First-principles data

| Compound | Symmetry | Case | measured | Functional | Calculated band-gap energy [eV] |
|---|---|---|---|---|---|
| Bi4STe4Se | Cm | - | - | HSE06+D3 | 0.88 |
| YAg8 | I4/mmm | (110) surface, 18.6 Å film | - | rev-vdW-DF2 | 0.00 |
| Sn2Se3 | R-3m | sheet, 1 layer | - | HSE06+D3(BJ) | 0.00 |
| SnO2 | Pnma | - | SnO2 (rutile, P42/mnm): band gap = 3.7 eV | HISS | 4.29 |